DFT results

When a Zn atom (neighbours O at 1.91, 2.01, 2.10 and 2.11 Å; nearest metal Ga at 3.14 Å) in non-crystalline Ga-Zn oxide of metal composition Ga:Zn = 1:1 (quenched, defect-free, sample ID 6) is calculated with r²SCAN (remark: not checked against measurements; a learned potential made the glass), the Zn 1s BE shift (initial state only) vs. mean Zn BE of the defect-free film is 0.25 eV.
When a Zn atom (bonded to 5 O; 3.61 Å from the defect) at an O vacancy holding one H (charge +1; as H on metal; the missing O was bonded to 1 Ga and 2 Zn; nearest metals Ga at 1.7 Å, Zn at 1.9 Å, Zn at 3.3 Å, Zn at 3.3 Å and Ga at 3.3 Å) in non-crystalline Ga-Zn oxide of metal composition Ga:Zn = 1:2 is calculated with r²SCAN (remark: not checked against measurements; a learned potential made the glass; without the cell's charged background, about 0.2 eV higher per unit of positive charge; with the core hole its sign may differ), the Zn 1s BE shift (initial state only) vs. mean Zn BE of the defect-free film is -0.13 eV and the ΔEB(Zn 1s, initial state) with respect to the same site in the defect-free cell is 0.00 eV.
We ran r²SCAN on a Zn atom (with a share of the trapped electrons; neighbours O at 1.87 Å; nearest metal Zn at 2.45 Å; 3.75 Å from the defect) at an O vacancy holding one H (charge -1; as H on metal; the missing O was bonded to 2 Ga and 1 Zn; nearest metals Ga at 1.6 Å, Zn at 2.0 Å, Ga at 2.9 Å, Zn at 3.0 Å and Zn at 3.3 Å) in non-crystalline Ga-Zn oxide of metal composition Ga:Zn = 1:5 (remark: not checked against measurements; a learned potential made the glass; metals trap two of the electrons, and in HSE06 such forms are almost never as stable as charge +1; without the cell's charged background, about 0.2 eV higher per unit of positive charge; with the core hole its sign may differ) and found that its Zn 1s BE shift (initial state only) vs. mean Zn BE of the defect-free film is 0.93 eV and its ΔEB(Zn 1s, initial state) with respect to the same site in the defect-free cell is 0.65 eV.
When a Zn atom (bonded to 4 O; 3.11 Å from the defect) at an O vacancy with one H 2.6 Å away (charge -1; as H on metal; the missing O was bonded to 2 In and 2 Zn; the metals nearest to the vacant site are Zn at 1.6 Å, In at 1.9 Å, In at 2.1 Å, Zn at 2.5 Å and Zn at 3.5 Å) in amorphous InGaZnO_x (In/Ga/Zn molar ratio 2/1/1) is calculated with r²SCAN (remark: not checked against measurements; a learned potential made the glass; metals trap two of the electrons, and in HSE06 such forms are almost never as stable as charge +1; without the cell's charged background, about 0.2 eV higher per unit of positive charge; with the core hole its sign may differ), the Zn 1s BE shift (initial state only) vs. mean Zn BE of the defect-free film is -0.29 eV and the ΔEB(Zn 1s, initial state) with respect to the same site in the defect-free cell is -0.32 eV.
We ran r²SCAN on a Zn atom (bonded to 4 O; 3.18 Å from the defect) at an O vacancy with two H 2.1 and 4.1 Å away (charge +2; as one H on metal and a hydroxyl; the missing O was bonded to 1 In and 2 Ga; the metals nearest to the vacant site are Ga at 2.4 Å, In at 2.5 Å, Ga at 2.6 Å, In at 3.2 Å and In at 3.3 Å) in amorphous InGaZnO_x (In/Ga/Zn molar ratio 3/2/1) (remark: not checked against measurements; a learned potential made the glass; without the cell's charged background, about 0.2 eV higher per unit of positive charge; with the core hole its sign may differ) and found that its Zn 1s BE shift (initial state only) vs. mean Zn BE of the defect-free film is -0.55 eV and its ΔEB(Zn 1s, initial state) with respect to the same site in the defect-free cell is 0.17 eV.
When a Zn atom (with a share of the trapped electrons; neighbours O at 1.99, 2.04 and 2.09 Å; nearest metal Ga at 2.36 Å; 4.92 Å from the defect) at interstitial H (charge -1; as a hydroxyl; nearest metals Zn at 2.4 Å, Ga at 2.4 Å, Ga at 2.6 Å, Ga at 2.8 Å and Zn at 3.1 Å) in amorphous In-Ga-Zn oxide (In:Ga:Zn = 1:3:6) is calculated with r²SCAN (remark: not checked against measurements; a learned potential made the glass; metals trap two of the electrons, and in HSE06 such forms are almost never as stable as charge +1; without the cell's charged background, about 0.2 eV higher per unit of positive charge; with the core hole its sign may differ), the Zn 1s BE shift (initial state only) vs. mean Zn BE of the defect-free film is 0.54 eV and the ΔEB(Zn 1s, initial state) with respect to the same site in the defect-free cell is 0.11 eV.
When a Zn atom (bonded to 4 O; 3.21 Å from the defect) at an O vacancy (charge 0; the missing O was bonded to 4 Zn; nearest metals Zn at 1.7 Å, Zn at 1.8 Å, Zn at 1.9 Å, Zn at 2.1 Å and Zn at 3.2 Å) in non-crystalline In-Zn oxide of metal composition In:Zn = 1:5 is calculated with r²SCAN (remark: not checked against measurements; a learned potential made the glass; it may ionize in a larger cell; with the core hole its sign may differ), the Zn 1s BE shift (initial state only) vs. mean Zn BE of the defect-free film is 0.07 eV and the ΔEB(Zn 1s, initial state) with respect to the same site in the defect-free cell is 0.00 eV.
When a Zn atom (bonded to 5 O; 3.85 Å from the defect) at an O vacancy holding one H (charge +1; as H on metal; the missing O was bonded to 1 Ga and 2 Zn; nearest metals Ga at 1.8 Å, Zn at 2.1 Å, Zn at 2.8 Å, Zn at 3.2 Å and Zn at 3.3 Å) in amorphous In-Ga-Zn oxide (In:Ga:Zn = 1:1:4) is calculated with r²SCAN (remark: not checked against measurements; a learned potential made the glass; without the cell's charged background, about 0.2 eV higher per unit of positive charge; with the core hole its sign may differ), the Zn 1s BE shift (initial state only) vs. mean Zn BE of the defect-free film is -0.20 eV and the ΔEB(Zn 1s, initial state) with respect to the same site in the defect-free cell is 0.03 eV.
When a Zn atom (bonded to 4 O and 1 H; to 5 O without the defect; 1.75 Å from the defect) at an O vacancy with one H 2.6 Å away (charge -1; as H on metal; the missing O was bonded to 1 In, 1 Ga and 1 Zn; the metals nearest to the vacant site are In at 1.5 Å, Ga at 1.6 Å, Ga at 2.6 Å, Ga at 3.5 Å and Ga at 3.6 Å) in amorphous form of InGaZnO4 is calculated with r²SCAN (remark: not checked against measurements; a learned potential made the glass; the structure isn't a minimum in HSE06; metals trap two of the electrons, and in HSE06 such forms are almost never as stable as charge +1; without the cell's charged background, about 0.2 eV higher per unit of positive charge; with the core hole its sign may differ), the Zn 1s BE shift (initial state only) vs. mean Zn BE of the defect-free film is 0.39 eV and the ΔEB(Zn 1s, initial state) with respect to the same site in the defect-free cell is 0.27 eV.
When a Zn atom (neighbours O at 1.97, 1.99 and 2.01 Å; H at 1.70 Å; nearest metal Zn at 2.60 Å; 1.7 Å from the defect) at an O vacancy with one H 4.8 Å away (charge -1; as H on metal; the missing O was bonded to 1 In and 2 Zn; the metals nearest to the vacant site are In at 1.4 Å, Zn at 2.0 Å, Zn at 2.5 Å, Zn at 3.1 Å and Zn at 3.3 Å) in amorphous InGaZnO_x (In/Ga/Zn molar ratio 1/1/2) is calculated with r²SCAN (remark: not checked against measurements; a learned potential made the glass; metals trap two of the electrons, and in HSE06 such forms are almost never as stable as charge +1; without the cell's charged background, about 0.2 eV higher per unit of positive charge; with the core hole its sign may differ), the Zn 1s BE shift (initial state only) vs. mean Zn BE of the defect-free film is 0.27 eV and the ΔEB(Zn 1s, initial state) with respect to the same site in the defect-free cell is 0.05 eV.
When a Zn atom (bonded to 4 O; to 5 O without the defect; 3.03 Å from the defect) at interstitial H (charge -1; as a hydroxyl; nearest metals In at 2.3 Å, Ga at 2.5 Å, Ga at 2.6 Å, Ga at 2.7 Å and Zn at 3.0 Å) in amorphous InGaZnO_x (In/Ga/Zn molar ratio 2/3/1) is calculated with r²SCAN (remark: not checked against measurements; a learned potential made the glass; metals trap two of the electrons, and in HSE06 such forms are almost never as stable as charge +1; includes a lasting rearrangement of the glass; without the cell's charged background, about 0.2 eV higher per unit of positive charge; with the core hole its sign may differ), the Zn 1s BE shift (initial state only) vs. mean Zn BE of the defect-free film is -0.53 eV and the ΔEB(Zn 1s, initial state) with respect to the same site in the defect-free cell is -0.17 eV.
When a Zn atom (bonded to 3 O; to 4 O without the defect; 2.96 Å from the defect) at interstitial H (charge -1; as H on metal; nearest metals Zn at 1.6 Å, Zn at 1.9 Å, In at 2.2 Å, Zn at 3.0 Å and Zn at 3.1 Å) in non-crystalline In-Zn oxide of metal composition In:Zn = 1:3 is calculated with r²SCAN (remark: not checked against measurements; a learned potential made the glass; usually not the lowest form at this charge; without the cell's charged background, about 0.2 eV higher per unit of positive charge; with the core hole its sign may differ), the Zn 1s BE shift (initial state only) vs. mean Zn BE of the defect-free film is 1.04 eV and the ΔEB(Zn 1s, initial state) with respect to the same site in the defect-free cell is 0.30 eV.